Simulation summary

Task: estimate the HSE06 result for N_O with added H near the a-HfO<sub>2</sub>/a-InGaZn<sub>4</sub>O<sub>7</sub> interface (z = 2.7 Å into amorphous InGaZn<sub>4</sub>O<sub>7</sub>, with z = 0 at interface 1) (remark: one site in one model; the passivant doesn't stay bonded at the defect; its depth differs with its charge; this method missed its lab check).
Answer: 14N isotropic hyperfine interaction at the main spin-bearing atom, charge state +5 57.2 MHz

Task: estimate the HSE06 result for an O vacancy with added N near the interface of amorphous HfO2 on amorphous SiO2 (model 2) (0.3 Å into the amorphous HfO2 from interface 1) (remark: one site in one model; the passivant doesn't stay bonded at the defect; its depth differs with its charge; this method missed its lab check).
Answer: 14N isotropic hyperfine interaction at the main spin-bearing atom, charge state +4 5.4 MHz